First-principles data

ordered Hf₀.₂₅Ti₀.₇₅O₂ [No. 44] by PBE+U -> atomic volume 11.4 A^3/atom
Ti₂Cd₂P₃Cl₃ [No. 12] by PET-OMat-S+D3(BJ) (machine-learned potential) -> wavenumber of the lowest-lying optical phonon at the Brillouin zone centre (negative if imaginary) -89.65 cm-1
Si₂CO₆ [No. 5] by GLLB-SC -> calculated smallest valence-to-conduction band gap at the same k-point 10.49 eV
Cd₂PbS₃ [No. 9], P1 order by HSE06 (remark: doubtful: it includes the strain energy of another functional's geometry) -> total energy with respect to the Imm2-ordered phase -1.958 meV per atom
InY₂N₃ [No. 164], at 15 GPa by r2SCAN -> static relative permittivity 31.0
ordered Al₀.₅In₀.₅N [No. 6], Pm order with 44% unlike pairs by PET-OMAD-S (machine-learned potential) -> ΔEf -0.47 eV/atom
W₅TaN₆ [No. 8] by PBE -> near-Fermi-level density of states (DOS, window half-width ≈ 0.4 eV) 0.476 states/eV per atom
SnMoO5 [Pm] by PET-OMAD-S (machine-learned potential) -> atomic volume 13.5 A^3/atom
ZrHfSiGe [Pmm2] by PBEsol -> D_calc 8.556 g cm⁻³, average distance from each atom to its closest neighbor 2.718 angstrom, lattice constant a 3.902 angstrom, lattice constant b 7.544 angstrom, c-axis lattice parameter 4.884 angstrom, average of the 10 shortest interatomic distances from the Hf site 2.920 angstrom
In₂GeSiO₇ [No. 8], +2.25% shear strain between [001] and [010] by MACE-MPA-0 (machine-learned potential) -> strain energy per atom 1.418 meV per atom, shear stress σs 1.558 GPa
PbTiSr₂O₆ [No. 123] by MS2 -> conduction-band effective mass 0.31 m_0
hafnium(IV) selenide [No. 205] by LDA -> atomic volume 22.6 A^3/atom
R-diniobium pentoxide [No. 12] by PBE (remark: doubtful: it includes the strain energy of another functional's geometry) -> total energy with respect to the C2/c structure -15.12 meV per atom
GaInSc₄N₆ [No. 12] by LDA -> calculated smallest valence-to-conduction band gap at the same k-point 0.953 eV
cobalt metal [No. 225] by PBEsol -> compression modulus 238 GPa [lab value: bulk modulus 187 GPa (fcc)]
HgZnSe2 [P3m1], P3m1 order with 38% unlike pairs by PBE -> D_calc 6.499 g cm⁻³, average distance from each atom to its closest neighbor 2.553 angstrom, lattice constant a 4.230 angstrom, c-axis lattice parameter 27.96 angstrom
Al₂InAsP₂ [No. 8] by r2SCAN+D4 -> hole effective mass (harmonic mean over directions) 0.293 m_0
TiNiAl2 [Fm-3m] by LDA (remark: doubtful) -> atomic volume 13.3 A^3/atom
Si₃P₄ [No. 176] by PBE -> D_calc 2.268 g cm⁻³, average distance from each atom to its closest neighbor 2.255 angstrom, lattice constant a 9.780 angstrom, c-axis lattice parameter 3.679 angstrom, minimum pair distance r_min around Si sites 2.251 angstrom
BiMn₂Cl [No. 187] by PBE+U -> largest atomic spin magnetic moment 4.519 μ_B
CuAgS₂ [No. 14], +0.75% biaxial strain in the (001) plane by PET-OMat-S (machine-learned potential) (remark: doubtful: it relaxed to a cell whose proportions differ from the given one's by over 8%) -> strain energy per atom 0.490 meV per atom, avg. in-plane stress (+ = tension) 0.554 GPa
Hf3SiO8 [Cmmm] by MACE-MPA-0 (machine-learned potential) -> ΔEf -3.38 eV/atom
tetragonal V₂ZnO₄, +2.4% uniaxial strain along [110] by PET-OMat-S (machine-learned potential) (remark: doubtful) -> strain energy per atom 2.005 meV per atom, uniaxial stress (tension positive) 2.390 GPa
MoRu2Co [P-6m2] by LDA -> near-Fermi-level density of states (DOS, window half-width ≈ 0.2 eV) 1.168 states/eV per atom, spin polarization ratio near the Fermi energy 2.50 %, largest atomic spin magnetic moment 1.029 μ_B